DFT results

CoCuAl2 (#67) / DFT-HSE06 / density of electronic states g(E) within roughly 0.4 eV on either side of the Fermi level 0.104 states/eV per atom
ScPt2Zn2Ga2 (#166) / PET-MAD-S 1.6 (machine-learned potential) / V/N 16.3 A^3/atom
KICl2 (001) (#15), 4.3 Å thick film / sX-LDA (remark: doubtful: it includes the strain energy of another functional's geometry) / surface energy 0.10 J m-2
CuPtBiS3 (P212121), (001) surface, 6.2 Å film / DFT-PBEsol / VBM depth below vacuum 5.16 eV
In2AlPSbAs (#6) / DFT-PBEsol / computed E_g 0.00 eV
LiCu2AgZrSe4 (#111) / DFT-r2SCAN / formation energy from the elements -0.85 eV/atom
cubic Lu2Ge2O7 / HSE03 / median photon energy hν for optical transitions 11.27 eV
MgCd2Hg2Se5 (100) (#119), 8.6 Å thick film / WC / surface energy 0.33 J m-2